Calculated properties

Formula; Space group; Case; Functional; Remark; Result
clean AlN(10-10) slab; -; "surface Al atom (bonded to 3 N, and to F of the adsorbate; 0.1 Å above the adsorbate-free surface's top heavy atom) beside reacted CF2 (split into CF (on Al and N) and F (on Al)), coverage = 1.08/nm2"; PBEsol ΔSCF on r2SCAN+rVV10 geometries; "its lab check passed, but had no case like this; other products may be lower"; Al 2p3/2 BE shift from the substrate signal 0.82 eV
a single Mo adatom on Al(111); -; -; RPBE; "the same calculation in r2SCAN+rVV10 missed its lab check on barriers; a lower route may have been missed; a lower site may have been missed; functionals disagree on its spin"; "adatom migration barrier for hopping in the most favorable direction 0.224 eV; adatom–substrate atom exchange barrier 0.136 eV"
CH2CH2OH adsorbed on Co(0001); -; -; rev-vdW-DF2; -; "shortest C–Co bond length between adsorbate and surface 2.10 Å; shortest O–Co bond length between adsorbate and surface 2.15 Å; longest C-H bond length in the adsorbate 1.14 Å; adsorbate C–C bond length 1.52 Å; C-O bond length of the adsorbed species 1.46 Å; O-H bond length of the adsorbed species 0.98 Å"
amorphous InGaZnO4 (cooled at 3 K/ps); -; "O atom (bonded to 1 In, 1 Ga and 2 Zn; 3.69 Å from the defect) at an O vacancy holding one H (charge +1; as H on metal; the missing O was bonded to 1 In, 1 Ga and 1 Zn; nearest metals In at 1.7 Å, Ga at 2.1 Å, Zn at 2.2 Å, Zn at 2.8 Å and Ga at 3.0 Å)"; HSE06 on r2SCAN geometries; "such values missed their lab check; a learned potential made the glass; the sign means little, as η is near 1"; C_Q (e²qQ/h) of ¹⁷O 1.79 MHz
HF adsorbed on Al/Co-terminated CoAl(110); -; -; detailed balance with unit sticking on r2SCAN+rVV10//rev-vdW-DF2; "the same calculation in rev-vdW-DF2 missed its lab check on binding energies; the slab's lower magnetic state isn't used"; "log₁₀ of the desorption rate coefficient in s⁻¹ at 200 °C 11.4; log₁₀ of the desorption rate coefficient in s⁻¹ at 300 °C 11.7; log₁₀ of the desorption rate coefficient in s⁻¹ at 400 °C 12.0"
alpha-quartz silica; P3_221; H in an interstitial position next to a Hf-for-Si substitution (H_i–Hf_Si), net magnetization 0 μB (q = +1), 1 μB (q = 0); HSE; "one charge is never the lowest (negative U); such values missed their lab check"; emission FWHM at 0 K for hole capture in charge state 0 0.69 eV
gas-phase electron-impact dissociative ionization TaI4 + e⁻ → I⁺ + TaI3 + 2e⁻; -; -; B2GP-PLYP-D3(BJ)//ωB97X-D3(BJ); "not checked against measurements; includes a large, rough spin-orbit shift; a ground state's spin is unsure"; thermodynamic threshold energy at 0 K 13.68 eV
a-Ta2O5 (4.7 OH/nm²); -; reaction O-H* + Hf(MeCp)2Me2 → O-Hf(MeCp)2Me* + CH4 (Hf(MeCp)2Me2 = dimethylbis(methylcyclopentadienyl)hafnium), 1.27 nm² surface unit cell, gas-phase pressure of 10 Pa; transition-state theory on optB88-vdW//r2SCAN+rVV10; "r2SCAN+rVV10 missed its lab check on sticking probabilities; one patch of a glass that a learned potential made; the saddle covers only part of the step; the slab has a lower form"; "Arrhenius activation energy at 250 °C, relative to the adsorbed state 0.29 eV; decadic logarithm of the rate coefficient in s⁻¹ for reaction out of the adsorbed state at 250 °C 9.3; lg(k_rev/s⁻¹), T = 250 °C -10.2; log10 of the probability of reaction per gas-surface collision at 250 °C 0.0"
reaction Ru(EtCp)(dmpd)* + O* → Ru(dmpd)* + cyclo[C(CH2CH3)(O)CHCHCHCH]* on Ru(0001); -; dmpd: 2,4-dimethylpentadienyl; rev-vdW-DF2; "this method puts whole depositions too far uphill; an adsorbed state has a lower form, perhaps behind a barrier"; reaction energy with each species adsorbed separately -1.01 eV
bond-breaking step that turns adsorbed CH3C(CH)CH2 into adsorbed CH2C(CH)CH2 plus hydrogen adatom on Al/Ir-terminated IrAl(110); -; -; harmonic transition-state theory on RPBE//rev-vdW-DF2; -; "log10 of the forward rate constant in s⁻¹ at 200 °C 2.6; log10 of the forward rate constant in s⁻¹ at 300 °C 4.3; log10 of the forward rate constant in s⁻¹ at 400 °C 5.5; base-10 logarithm of the per-site reverse rate constant in s⁻¹ at 300 °C and unit coverages 9.0"
O vacancy near the interface of a HfO2 and SiO2 bilayer on Si(001), HfO2 outermost; -; 0.3 Å into the Si from interface 1, the upper (001) face of Si against SiO2, total charge 0, reaction: among the atoms of Si-Si + HCl, a step that breaks Si-Si, Hf-Cl and O-H and forms Si-H, Si-Cl and Si-H; RPBE; "one path at one site in one model; a more direct path may be much lower; an end point may not be fully relaxed; more than one step, with one saddle converged; not checked against measurements"; forward barrier height 1.77 eV
isolated system of one neutral zinc atom and one neutral lutetium atom; -; lowest state found, referenced to the free atoms; scalar-relativistic ωB97M-V; not checked against measurements; "interaction energy ΔE_int at 2.4 Å 0.449 eV; interaction energy ΔE_int at 2.6 Å -0.023 eV; interaction energy ΔE_int at 2.8 Å -0.210 eV"
gas-phase ion-pair formation e⁻ + SiMeEt → SiEt⁺ + CH3⁻ + e⁻; -; -; PBE0-D3(BJ)//ωB97X-D3(BJ); not checked against measurements; thermodynamic threshold energy at 0 K 9.95 eV
4H-silicon carbide; -; O in an interstitial position (O_i), lowest formation energy configuration for each q; r²SCAN; not checked against measurements; "lowest eigenvalue of the elastic dipole tensor in charge state -2, with the Fermi level at the VBM (positive for lattice expansion) 10.8 eV; P_2 (principal elastic dipole components ordered P_1 ≤ P_2 ≤ P_3, positive = expansive), q = -2, E_F = E_VBM 10.8 eV; maximum principal elastic dipole, charge -2, E_F − E_VBM = 0 (positive for expansion) 21.8 eV"
amorphous Al2O3 with 7.2 OH per nm², carrying the product of MoCl5 → MoCl4* + Cl* (with one of the surface's O pulled off it and onto the Mo in the product's settled form, so that the unit has no bond to the surface); -; reaction MoOCl4* + H2 → MoHOCl3* + HCl, 1.11 nm² cell, gas at 10 Pa; transition-state theory on r2SCAN+rVV10; "not checked against measurements; one patch of a glass that a learned potential made; the precursor's own reaction is doubtful; the slab has a lower form"; "lg(k_des/s⁻¹) for gaseous product desorption, T = 250 °C 10.9; log10 of the probability of reaction per gas-surface collision at 250 °C -12.7"
the reaction SiH2Cl* → SiHCl* + H* on Mo/Si-terminated tetragonal MoSi2(110); -; -; harmonic transition-state theory on optB88-vdW//rev-vdW-DF2; the same calculation in rev-vdW-DF2 missed its lab check on barriers; "log10 of the forward rate constant in s⁻¹ at 200 °C 10.6; log10 of the forward rate constant in s⁻¹ at 300 °C 11.0; log10 of the forward rate constant in s⁻¹ at 400 °C 11.3; base-10 logarithm of the per-site reverse rate constant in s⁻¹ at 300 °C and unit coverages 9.6"
the reaction SiH4* → SiH3* + H* on Mo(110) precovered with 8.9 Cl per nm²; -; 1.12 nm² cell; harmonic transition-state theory on rev-vdW-DF2; "this method missed its lab check on clean surfaces' barriers; the layer rearranges into a higher form than its reference, and a lower one may exist; the barrier may be far too high, as the top wasn't joined to the reactant; getting through the layer probably has a higher barrier; no saddle, as the path falls straight to the products"; "base-10 logarithm of the per-site reverse rate constant in s⁻¹ at 300 °C and unit coverages 11.2; log10(reaction probability per collision from the gas) at 300 °C, site blocking by the layer ignored -5.0"
one Cu adatom at the triangular-microfaceted B step of the Rh(111) surface; -; -; transition-state theory on PBEsol; the same calculation in r2SCAN+rVV10 missed its lab check on barriers; "Γ_hop per path on the terrace at 25 °C 1.2e+10 s⁻¹; Γ_hop per path on the terrace at 100 °C 3.4e+10 s⁻¹"
TiO2:Sr (rutile, 1 Sr_Ti + 1 V_O in 8 f.u.); -; minimum-energy configuration among those examined, no residual stress, sp. gr. Cm, rutile parent-cell axes (a ≤ b); PBEsol on r2SCAN+rVV10 geometries; this method missed its lab check; "optical dielectric constant along the a axis 5.24; clamped-ion permittivity along the b axis 5.24; cc component of the high-frequency dielectric tensor ε_∞ 5.81"
amorphous Si2N2O with surface coverages of 1.7 nm⁻² for NH2, 3.4 nm⁻² for OH and 3.4 nm⁻² for NH; -; reaction GeH4 → GeH3* + H* (with the H going to the surface's N or O, opening one of the surface's Si-N bonds), supercell area of 1.18 nm²; ωB97M-V//r2SCAN+rVV10; "r2SCAN+rVV10 missed its lab check on barriers; an unconfirmed saddle; its edge-sharing tetrahedra may be unusually reactive; one patch of a glass that a learned potential made; the slab has a lower form"; "reaction barrier from the adsorbed state 1.90 eV; E_TS relative to the separated reactants 1.57 eV"
(0001) surface of β-Si3N4 covered by 6.0 NH2 and 6.0 NH per nm²; -; reaction Mo(CO)6 → Mo(CO)5* + CO (neutral ligand's displacement), surface supercell of 1.50 nm²; transition-state theory on ωB97M-V//r2SCAN+rVV10; not checked against measurements; "lg(r/s⁻¹) per free surface site, gas → TS, 1 Torr, 100 °C -12.1; lg(r/s⁻¹) per free surface site, gas → TS, 1 Torr, 200 °C -9.3; lg(r/s⁻¹) per free surface site, gas → TS, 1 Torr, 300 °C -7.5; lg(r/s⁻¹) per free surface site, gas → TS, 1 Torr, 400 °C -6.2; log k (base 10, s⁻¹) referenced to the adsorbed state, T = 100 °C -5.6; log k (base 10, s⁻¹) referenced to the adsorbed state, T = 200 °C -1.8"
non-crystalline In-Ga oxide of metal composition In:Ga = 1:2; -; "Ga atom (bonded to 4 O; 3.18 Å from the defect) at interstitial H (charge -1; as a hydroxyl; nearest metals In at 2.6 Å, In at 2.7 Å, Ga at 2.9 Å, Ga at 3.0 Å and Ga at 3.2 Å)"; LAK on r2SCAN geometries; "such values missed their lab check; a learned potential made the glass; metals trap two of the electrons, and in HSE06 such forms are almost never as stable as charge +1; includes a lasting rearrangement of the glass"; nuclear quadrupole coupling constant C_Q of ⁷¹Ga 14.9 MHz
hydroxylated wurtzite ZnO(0001), with 5.6 bridging OH per nm²; -; "reaction O-GaEt2* + H2O → O-GaEt(OH)* + C2H6 (co-reactant's ligand exchange; following O-H* + GaEt3 → O-GaEt2* + C2H6; the grafted Ga is bonded to one O and one OH of the surface), 1.08 nm² cell"; r2SCAN+rVV10; the polar slab has an unscreened field; "zero-point correction to E_ads before reaction 0.14 eV; ΔZPE of reaction (separated reactants → separated products) 0.10 eV"
Al3 Os2; I4/mmm; Os_Al–Al_i complex, minimum-energy arrangement from the configurations searched; PBEsol + dilute-defect thermodynamics; "not checked against measurements; uses lower magnetic states in which it wasn't relaxed"; "apparent activation energy of defect formation at 300 °C in the perfectly stoichiometric compound 6.37 eV; apparent defect formation energy at 300 °C, 0.2 at.% excess Al 7.19 eV; apparent defect formation energy at 300 °C, 0.2 at.% excess Os 5.56 eV"
Ni1 P3 W2; C2/m; structure optimized with r2SCAN, axes chosen so that a > c > b; HSE06 + Boltzmann transport with a constant mean free path; not checked against measurements; "Δρ_⊥/ρ_0 (orbital, averaged over three axes, Bλ = 100 T·nm) 2.4 %; Δρ_⊥/ρ_0 (orbital, averaged over three axes, Bλ = 1000 T·nm) 71 %; longitudinal Lorentz-force magnetoresistance Δρ/ρ_0 (three-axis mean, B × mean free path = 100 T nm) 1.5 %; longitudinal Lorentz-force magnetoresistance Δρ/ρ_0 (three-axis mean, B × mean free path = 1000 T nm) 35 %"
a-In–Ga–Zn–O with cation ratio In:Ga:Zn = 10:1:1; -; "O atom (bonded to 3 In; 2.61 Å from the defect) at interstitial H (charge +1; as a hydroxyl; nearest metals In at 2.5 Å, In at 2.6 Å, In at 2.8 Å, In at 2.9 Å and In at 2.9 Å)"; r²SCAN; "not checked against measurements; a learned potential made the glass; the structure isn't a minimum in HSE06; includes a lasting rearrangement of the glass; without the cell's charged background, about 0.2 eV higher per unit of positive charge; with the core hole its sign may differ"; "initial-state ΔBE(O 1s) vs. the O mean in the defect-free film -0.49 eV; initial-state O 1s core-level binding energy shift relative to the same atom in the defect-free structure -0.27 eV"
PCl3 on hydroxylated monoclinic HfO2(-111) with 2.3 terminal and 2.3 bridging OH per nm²; -; coverage 0.76 per nm², reacted: split into PCl2 (on Hf and O) and Cl (on Hf), 1 P-Cl bond opened; RPBE-D3//r2SCAN+rVV10; "not checked against measurements; other products may be lower"; energy change on reactive adsorption of the gas-phase molecule (negative if exothermic) -2.14 eV
gas-phase reaction ZrCp(OiPr)3 → ZrCp(OH)(OiPr)2 + propene; -; -; ωB97M(2)//PBE0-D3(BJ); not checked against measurements; Δ‡H at 298 K (one step) 263.4 kJ mol⁻¹
unsupported (100) nanosheet of 12 cation layers taken from cubic rock-salt MgO (Fm-3m); -; clean surface; PBEsol on r2SCAN+rVV10 geometries; not checked against measurements; "surface energy (mean of both faces) 1.00 J/m²; energy relative to the bulk rock salt (Fm-3m) phase 91.2 meV per cation; absolute vacuum-level difference between the two surfaces 0.00 eV"
V_O near the a-Al2O3/a-In3GaZn2O8 interface; -; 6.6 Å into the amorphous In3GaZn2O8 from interface 2, total charge +1, reaction: H in the O vacancy → the vacancy + H on a nearby anion; r²SCAN; "one path at one site in one model; an end point may not be fully relaxed; only H's modes are counted; not checked against measurements"; "ΔZPE of the forward barrier for H -0.078 eV; ΔE_ZPE‡ (forward, D) -0.055 eV; zero-point contribution to the barrier of the back reaction with hydrogen -0.187 eV; ZPE(transition state) − ZPE(final state) for deuterium -0.132 eV; ZPE(final state) − ZPE(initial state), H isotope 0.109 eV; reaction-energy shift from zero-point motion for ²H 0.077 eV"
elementary step CH3CHCH2* → CH3CHCH* + H* on the Si-terminated (011) surface of PtSi (axes b < a < c); -; -; r2SCAN+rVV10//rev-vdW-DF2; the same calculation in rev-vdW-DF2 missed its lab check; "barrier height from the adsorbed reactant to the transition state 1.70 eV; transition-state energy relative to the gas-phase reactant -0.35 eV"
wurtzite GaN co-doped with Ca (16.7% of cation sites) and Nb (8.33% of cation sites); -; zero external stress, random alloy modelled by one Ga36Ca8Nb4N48 SQS, no domain walls; HSE; not checked against measurements; "elastic modulus C11 265 GPa; elastic modulus C12 119 GPa; elastic modulus C13 103 GPa; elastic modulus C33 253 GPa; elastic modulus C44 70 GPa"